Simulation summary

Cr2.5W2.5Si3 (I4/mcm), random mixed crystal by DFT (r2SCAN) -> heat of mixing 6.2 meV/atom, ΔH_mix/[x(1 − x)] 0.039 eV per shared site, mass density 10.41 g cm⁻³, excess volume over the linear Vegard interpolation between end members 1.7 %
La2ZnPtO6 (P21/c), lanthanum-site zirconium by hybrid DFT (HSE06) -> E(+/0) - E_VBM 2.47 eV, E_CBM - E(+/0) 0.88 eV, E(0/-) - E_VBM 2.47 eV, E_CBM - E(0/-) 0.87 eV
AgCuInGaTe4 (I-4), indium monovacancy by r2SCAN+rVV10 with HSE06 band edges -> E(0/-) - E_VBM 0.03 eV, E_CBM - E(0/-) 1.08 eV, E(-/2-) - E_VBM 0.25 eV, E_CBM - E(-/2-) 0.85 eV, E(2-/3-) - E_VBM 0.54 eV, E_CBM - E(2-/3-) 0.56 eV
HfZrO4 (Pc), vacancy–vacancy complex (V(O)–V(Zr)), ordered alloy by DFT (r2SCAN) (remark: v_Zr can rearrange into a lower defect) -> complex binding energy for V(O)•• + V(Zr)′′′′ → (V(O)–V(Zr))′′ (positive if bound) 2.95 eV, complex binding energy for V(O)• + V(Zr)′′′′ → (V(O)–V(Zr))′′′ (positive if bound) 1.72 eV, complex binding energy for V(O)× + V(Zr)′′′′ → (V(O)–V(Zr))′′′′ (positive if bound) 0.25 eV
InAl3P4 (P-43m), (1 0 0) facet, terminated by In (out of InAl) over 2 P, from the bulk band edges by DFT (r2SCAN) -> conduction band minimum below the vacuum level 2.9 eV
Ag2Ti4O9 (C2/m), Cl on O's site, site 4i at 0.48 0 0.14 by r2SCAN with HSE06 band edges -> unpaired electron number in the q = +1 state 0.00, unpaired electron number in the q = 0 state 1
La2GaN3 (C2/c), nitrogen-site oxygen, Wyckoff position 8f (0.17, 0.32, 0.37) by hybrid DFT (HSE06) (remark: further charges may be stable) -> E(+/-) - E_VBM 2.52 eV, E_CBM - E(+/-) 0.10 eV
Zn4SeS3 (P-43m), (1 0 0) facet, terminated by a half-occupied layer of Zn over SeS, from the bulk band edges by hybrid DFT (HSE06) -> conduction band minimum below the vacuum level 3.1 eV
alpha-ZnP2 (P43212), self-trapped electron by DFT (r2SCAN) (remark: no self-trapped carrier was found) -> self-trapping energy EST 0.00 eV
BaLaAuSeS2 (Cmcm), barium-site yttrium by r2SCAN+rVV10 with HSE06 band edges (remark: further charges may be stable) -> E(+/-) - E_VBM 1.76 eV, E_CBM - E(+/-) 0.68 eV
BaLaAlTe4 (P21/m), (0 0 1) facet, terminated by Ba over Te, from the bulk band edges by r2SCAN+rVV10 -> ionisation energy 3.1 eV
CrB-type LaGa, (0 1 0) facet, terminated by La over Ga by DFT (r2SCAN) -> surface energy per unit area 0.6 J/m^2
KSc2F7 (Cmmm), scandium-site zirconium, in the growth limit that most favours this defect by r2SCAN with HSE06 band edges -> formation energy E_f of the defect with charge +1 for a Fermi level at the top of the valence band -6.46 eV, formation energy E_f of the defect with charge 0 for a Fermi level at the top of the valence band 0.72 eV
AuAsS (Pca21), sulfur-site nitrogen, in the growth limit that most favours this defect by r2SCAN+rVV10 with HSE06 band edges -> formation energy with the Fermi level at midgap 3.08 eV
CaAl4O7 (C2/c), (1 0 0) facet, terminated by a half-occupied layer of CaO over AlO2 by DFT (r2SCAN) -> outward relaxation of surface Ca atoms relative to the slab center -0.64 angstrom, outward relaxation of surface O atoms relative to the slab center -0.30 angstrom
half-Heusler TbNiSb (F-43m), (111) surface, ending in Tb over Ni, from the bulk band edges by DFT (r2SCAN) (remark: 4f levels left out) -> conduction band minimum below the vacuum level 2.6 eV
CdIn2GeAs4 (I-42m), cadmium-site lithium, in the growth limit that most favours this defect by r2SCAN+rVV10 with HSE06 band edges -> formation energy E_f of the defect with charge 0 for a Fermi level at the top of the valence band 0.92 eV, formation energy E_f of the defect with charge -1 for a Fermi level at the top of the valence band 0.94 eV
α-GaN, gallium-site lithium by r2SCAN with HSE06 band edges (remark: further charges may be stable) -> E(-/2-) - E_VBM 1.32 eV, E_CBM - E(-/2-) 1.88 eV
HfMoN2 (Pnma), isolated Ta solute atom by DFT (r2SCAN) (remark: it replaces Mo) -> ΔH_soln (at solute saturation) 0.28 eV, volume change 1.7 Å³ per solute atom
brannerite-type MgV2O6 (C2/m), magnesium-site dysprosium by r2SCAN with HSE06 band edges (remark: further charges may be stable) -> zero-phonon energy for hole capture at a centre of charge 0 3.12 eV, relaxation energy for hole capture in charge state 0 0.50 eV, average vibrational quantum for hole capture by a center of charge 0 85 meV, classical energy barrier for hole capture by multiphonon emission at charge 0 3.41 eV, photoluminescence peak energy for radiative recombination of a valence-band hole with the defect in charge state 0 2.62 eV, emission bandwidth at room temperature for hole capture by a center of charge 0 0.50 eV
C8H7KO2S (P21/c), oxygen monovacancy, at (0.1, 0.06, 0.66) on a 4e lattice site by r2SCAN+rVV10 with HSE06 band edges -> 0–0 transition energy for electron capture starting from charge state +1 2.62 eV, Franck-Condon shift dFC for capture of an electron by a center of charge +1 0.96 eV, photoluminescence peak energy for radiative recombination of a conduction-band electron with the defect in charge state +1 1.66 eV, PL band width W(300 K) for electron capture by the +1 state 0.60 eV
Ba2ZnAs2 (Ibam), (0 1 0) facet, terminated by Ba over As by r2SCAN+rVV10 -> mean in-plane tensile surface stress 0.7 N/m
TiW (Amm2), (100) surface, ending in Ti3W over TiW3 by DFT (r2SCAN) -> vacuum work function 4.5 eV
VCoNiRh (Pmmm), (1 1 1) facet, terminated by VCoNiRh over VCoNiRh by DFT (r2SCAN) -> outward relaxation of surface Rh atoms relative to the slab center -0.02 angstrom, outward relaxation of surface Co atoms relative to the slab center -0.04 angstrom, outward relaxation of surface Ni atoms relative to the slab center -0.04 angstrom, outward relaxation of surface V atoms relative to the slab center -0.06 angstrom
C8H16FeN4Na2O4S2 (P21/c), (1 0 0) facet, terminated by a half-occupied layer of Na over 2 H, from the bulk band edges by hybrid DFT (HSE06) -> conduction band minimum below the vacuum level 1.0 eV
wurtzite SiC, carbon-site boron by hybrid DFT (HSE06) (remark: further charges may be stable) -> E(0/-) - E_VBM 0.62 eV, E_CBM - E(0/-) 2.54 eV [expt.: SiC (4H, P63mc): defect level above the valence band 0.35 eV (for B, acceptor, shallow level); SiC (phase not stated, 4-layer polytype): defect level above the valence band 285 meV, or 0.285 eV (for B, acceptor, shallowest reported value, polytype not restated (4H discussed))]
MgGe2O5 (P-1), native magnesium interstitial by r2SCAN with HSE06 band edges (remark: further charges may be stable) -> E(2+/0) - E_VBM 4.04 eV, E_CBM - E(2+/0) 0.62 eV
MnCo3Ga2 (Cmmm), (0 0 1) facet, terminated by a half-occupied layer of Co over MnGa2 by DFT (r2SCAN) -> surface energy per unit area 2.2 J/m^2
Nb2Se9 (P-1), Se vacancy, site 2i at 0.23 0.43 0.09 by r2SCAN+rVV10 with HSE06 band edges (remark: further charges may be stable; From another starting structure this defect rearranged the whole cell, so a lower form exists, its energies are upper limits, and its levels may be wrong) -> E(2+/+) - E_VBM 0.02 eV, E_CBM - E(2+/+) 1.46 eV, E(+/0) - E_VBM 0.44 eV, E_CBM - E(+/0) 1.04 eV, E(0/2-) - E_VBM 0.98 eV, E_CBM - E(0/2-) 0.50 eV
chalcopyrite MgSiP2, antisite phosphorus on the silicon sublattice, in the growth limit that most favours this defect by r2SCAN with HSE06 band edges (remark: further charges may be stable) -> formation energy with the Fermi level at midgap 0.69 eV
BaIrO5 (P-1), neutral iridium monovacancy, Ir-rich by DFT (r2SCAN) -> E_form 2.8 eV
Y11Sn10 (I4/mmm), (1 1 0) facet, terminated by a half-occupied layer of Sn over 2 Sn and YSn2 by DFT (r2SCAN) -> mean in-plane tensile surface stress 1.4 N/m